Simulation summary

| Formula | System | Functional | Remark | Minimum segregation energy over all sites, relative to a substitutional site in bulk CoSi2 (negative if bound) [eV] |
|---|---|---|---|---|
| S substitution for Si at the Σ11 (113)[1-10] symmetric tilt GB in fluorite CoSi2 | one solute per 0.94 nm² of boundary area | RPBE | not checked against measurements | -0.36 |